We ran PBEsol on RuTiSn2Ba4O12 in I4/mmm and found that its total magnetic moment per atom is 0.10 μ_B/atom.